Computed values

## amorphous In-Ga-Zn-O (In:Ga:Zn = 4:2:3), O atom (bonded to 2 In and 1 Zn; 2.38 Å from the defect) at interstitial H (charge -1; as H on metal; nearest metals In at 1.8 Å, In at 2.2 Å, Zn at 2.4 Å, In at 2.5 Å and In at 3.1 Å)
r²SCAN results
remark: not checked against measurements; a learned potential made the glass; usually not the lowest form at this charge; without the cell's charged background, about 0.2 eV higher per unit of positive charge; with the core hole its sign may differ
initial-state O 1s core-level shift (CLS) from the mean O binding energy in the defect-free film: -0.34 eV
initial-state chemical shift of the O 1s XPS binding energy from the same atom's defect-free value: -0.48 eV

## gaseous Hf(OH)⁺, singlet, cation of: hydroxohafnium
PBE0-D3(BJ)//ωB97X-D3(BJ) results
singlet-to-triplet electronic energy change: 0.25 eV

## Lu-doped layered hexagonal AlN (16.7% of cation sites, layers held flat), εxx = εyy = +2% referred to the wurtzite phase's (0001) plane, one SQS realization, Al40Lu8N48
r²SCAN results
remark: not checked against measurements
lattice constant a: 3.276 Å
c: 4.472 Å

## the reactant complex of the gas-phase reaction CH3C(O)OH + Si(NH2)4 → NH3 + Si(NH2)3(OC(O)(CH3)), singlet; second reactant: a molecular model of an amino group; surface modeled: silicon nitride
PBE0-D3(BJ)//ωB97X-D3(BJ) results
remark: not checked against measurements
298 K enthalpy referenced to the isolated reactants: -51.4 kJ mol⁻¹

## cassiterite (SnO2), tantalum atom occupying a tin lattice site, in the q = +1 charge state
r²SCAN results
on-site IFC of Ta (softest axis): 21.4 eV/Å²
intermediate principal on-site spring constant k_mid of tantalum: 26.6 eV/Å²
largest eigenvalue of the on-site force-constant matrix of Ta: 34.9 eV/Å²

## Ga-adatom-stabilized clean GaN(0001)-(2×2) surface, reaction N2H4(g) → N2H3* + H* (dissociative adsorption; N2H3 goes to the Ga rest atom and H to the Ga adatom) at an adatom and the nearest rest atom (bare Ga and bare Ga), 1.05 nm² simulation cell
HSE06-D3(BJ)//r2SCAN+rVV10 results
remark: not checked against measurements
adsorption energy before reaction (negative if bound): -1.90 eV
energy change on going from the separated reactants to the product: -1.35 eV

## alpha-Al2O3, interstitial hydrogen atom adjacent to a germanium atom occupying an aluminum lattice site, charge +1, spin 1/2, about C1 symmetry, nucleus: H with 1 O at 0.99 Å, part of the defect, 3.37 Å from the atom with the most spin
r2SCAN on HSE06 geometries results
remark: this charge is never the stable one
isotropic hyperfine constant a of the ¹H nucleus: 42.6 MHz
axial component b of the ¹H hyperfine tensor (with A∥ = a + 2b): 2.47 MHz
net spin within the atom's Voronoi cell: 0.014 electrons

## wurtzite Ga0.75Sc0.25N alloyed with Al at 8.33% of the cation sites, relaxed lattice parameters and positions (zero stress), one Ga32Sc12Al4N48 SQS, no configurational averaging
PBEsol results
remark: not checked against measurements
electromechanical coupling coefficient k_t²: 7.8 %

## an isolated pair of neutral Mo and Au atoms, lowest electronic state found, head-on collision, by centre-of-mass energy
scalar-relativistic Hartree-Fock results
remark: not checked against measurements
r_min(E = 1 eV): 2.234 Å
r_min(E = 3 eV): 2.068 Å
r_min(E = 10 eV): 1.795 Å
r_min(E = 30 eV): 1.515 Å
r_min(E = 100 eV): 1.213 Å
r_min(E = 300 eV): 0.971 Å

## aqueous cleavage of the Si-F bond of Si(SiH3)3-F (a cluster model of silicon after a halogen's etch) by water (helped by F⁻), associative attack at 1 molar etchant, with 3 more water molecules included explicitly
ωB97M-V/SMD//B3LYP-D4 results
remark: this method missed its lab check
ΔG‡ at 25 °C (maximum rise in G from the reactants or any prior on- or off-path minimum): 55.5 kJ mol⁻¹
log10 of the reaction rate per bond in 1/s from the Eyring equation at 25 °C with 1 M etchant: 3.1
per-bond log_10(k_TST/L mol⁻¹ s⁻¹) at 25 °C in the dilute limit: 3.5

## the gas-phase dissociation TiCp(NH2)⁺ → Ti(NH2)⁺ + Cp
ωB97M-V//ωB97X-D3(BJ) results
remark: not checked against measurements; unsure, as CCSD(T) disagrees
D(0 K): 4.54 eV

## β-Ga2O3, nickel atom occupying a gallium lattice site, lowest-energy structure taken separately for each charge
HSE06 results
remark: the supercell may bias an open shell's anisotropy; not checked against measurements
minimum principal component of the elastic dipole tensor, charge state -1, Fermi level at the valence band maximum (positive for expansion): 2.6 eV
middle principal elastic dipole moment at charge -1, Fermi level at VBM (sign convention: positive expands the crystal): 3.1 eV
elastic dipole tensor, max. principal value (q = -1, EF at VBM, > 0 for expansion): 3.2 eV